crystal, system, theory, remark, result
reaction Mo(N(CH3)2)4* → Mo(CH3NCH2)(N(CH3)2)3* + H* on Si-terminated tetragonal MoSi2(112) precovered with 15.7 Si per nm², 1.65 nm² surface supercell, RPBE//rev-vdW-DF2, "the barrier may be too high, as the path starts above the reactants' lowest state; the layer rearranges into a lower form than its reference; the search may have missed a lower arrangement of the layer; the layer is metastable", ETS relative to the gas-phase reactant 0.90 eV
surface step SiF2I2(ads) → SiF2I(ads) + I(ads) on CsCl-structured RuSi(110) with mixed Ru/Si termination, -, r2SCAN+rVV10//rev-vdW-DF2, the same calculation in rev-vdW-DF2 missed its lab check; it probably has a faster way to split, ETS relative to the gas-phase reactant -0.50 eV
the reaction RhCp(CO)2* → RhCp(CO)* + CO* on Rh(111) precovered with 10.2 O per nm², 1.57 nm² cell, RPBE//rev-vdW-DF2, -, "ETS relative to the gas-phase reactant 0.39 eV; transition-state destabilisation relative to the clean surface, both energies referenced to the gas (positive = less stable) 1.78 eV"
the reaction SiI3N(CH3)2* → SiI2N(CH3)2* + I* on Si-terminated C54-TiSi2(111), -, RPBE//rev-vdW-DF2, -, ETS relative to the gas-phase reactant 0.87 eV
elementary step SiF2I2* + * → SiFI2* + F* on tetragonal WSi2(112) with Si termination, -, RPBE//rev-vdW-DF2, "a lower path, on which other bonds change too, may exist", ETS relative to the gas-phase reactant 1.37 eV
reaction Ru(cymene)(chd)* → Ru(cymene)* + chd* on Ru(0001) precovered with 5.0 H per nm², "1.59 nm² cell, chd: 1,3-cyclohexadiene, cymene: p-cymene", RPBE//rev-vdW-DF2, "the search may have missed a lower arrangement of the layer; the path may rise further; any barrier to entering the layer is left out; only an estimate, as no saddle converged", ETS relative to the gas-phase reactant 2.21 eV
"H loss from cyclo[C(CH3)CH2CH2CH2CH]* to the surface, giving cyclo[C(CH3)CH2CH2CHCH]* + H*, on Al/Sc-terminated Al3Sc(111)", -, RPBE//rev-vdW-DF2, -, ETS relative to the gas-phase reactant 1.29 eV
MoO2Br2* → MoO2Br* + Br* on Mo(110) already carrying 10.7 × 10¹⁴ NH/cm², 1.12 nm² surface supercell, rev-vdW-DF2, "this method missed its lab check on clean surfaces' barriers; the barrier may be far too high, as the path may not begin at the reactant's lowest pose; the saddle has no imaginary mode on a rigid slab; the layer rearranges into a higher form than its reference, and a lower one may exist", "ETS relative to the gas-phase reactant -1.94 eV; transition-state destabilisation relative to the clean surface, both energies referenced to the gas (positive = less stable) 3.24 eV"
elementary step *SiI3N(C(CH3)(NCH3))(CH3) → *SiI2N(C(CH3)(NCH3))(CH3) + *I over NiSi2(111) (Si-terminated), -, optB88-vdW//rev-vdW-DF2, the same calculation in rev-vdW-DF2 missed its lab check; the top lies below the separated reactants or products, ETS relative to the gas-phase reactant -0.86 eV
the reaction Al(C2H5)3* → Al(C2H5)2* + C2H5* on Al/Ni-terminated NiAl(110) precovered with 6.4 CO per nm², 0.94 nm² cell, RPBE//rev-vdW-DF2, the saddle has no imaginary mode on a rigid slab, ETS relative to the gas-phase reactant 1.89 eV
reaction Cu(hfac)2* → Cu(CF3C(O)CC(CF3)O)(hfac)* + H* on Al-terminated θ-CuAl2(001) precovered with 21.9 Cu per nm², "1.83 nm² cell, hfac: hexafluoroacetylacetonate", optB88-vdW//rev-vdW-DF2, the same calculation in rev-vdW-DF2 missed its lab check on clean surfaces' barriers; the surface itself rearranges; counts from the reactant's rearranged layer; the layer is metastable, ETS relative to the gas-phase reactant -2.00 eV
elementary step *Al(Me-amd)I2 → *Al(Me-amd)I + *I on CoAl(110) (Al/Co-terminated), "Me-amd: N,N'-dimethylacetamidinate", RPBE//rev-vdW-DF2, -, ETS relative to the gas-phase reactant -1.60 eV
reaction Ir(acac)3* → Ir(acac)2* + acac* on Si-terminated IrSi(011) (axes b < a < c), acac: acetylacetonate, RPBE//rev-vdW-DF2, DFT didn't follow the whole path, ETS relative to the gas-phase reactant 2.14 eV
the reaction O2* → 2 O* on Ir(111) precovered with 5.8 O per nm², 1.03 nm² cell, rev-vdW-DF2, this method missed its lab check on clean surfaces' barriers; any barrier to entering the layer is left out, ETS relative to the gas-phase reactant -1.15 eV
AlHI2(ads) → AlI2(ads) + H(ads) on IrAl(110) with mixed Al/Ir termination, -, RPBE//rev-vdW-DF2, -, ETS relative to the gas-phase reactant -2.21 eV
the reaction SiI3N(C(CH3)(NCH3))(CH3)* → SiI2N(C(CH3)(NCH3))(CH3)* + I* on Co/Si-terminated CoSi(100), -, r2SCAN+rVV10//rev-vdW-DF2, the same calculation in rev-vdW-DF2 missed its lab check; the saddle is mainly another motion than the bond's breaking; the slab's lower magnetic state isn't used, ETS relative to the gas-phase reactant -2.08 eV
"formation of SiI2N(C(CH3)(NCH(CH3)2))(CH(CH3)2) and atomic iodine from SiI3N(C(CH3)(NCH(CH3)2))(CH(CH3)2) on Ni-terminated δ-Ni2Si(100) (all species adsorbed, axes b < a < c)", -, optB88-vdW//rev-vdW-DF2, the same calculation in rev-vdW-DF2 missed its lab check; further bonds break past the saddle, ETS relative to the gas-phase reactant -1.99 eV
elementary step SiCl3N(CH3)2* + * → N(CH3)2* + SiCl3* on Si-terminated NbSi2(10-12), -, RPBE//rev-vdW-DF2, -, ETS relative to the gas-phase reactant 2.00 eV
"Si3H8(ads) → SiH3SiH2SiH2(ads) + H(ads) on TiSi(210) (Si termination, b < c < a setting)", -, RPBE//rev-vdW-DF2, it probably has a faster way to split, ETS relative to the gas-phase reactant -0.67 eV
CH3Cl* ⟶ CH3* + Cl* at the Si-terminated (011) facet of PtSi (lattice constants b < a < c), -, RPBE//rev-vdW-DF2, -, ETS relative to the gas-phase reactant 0.80 eV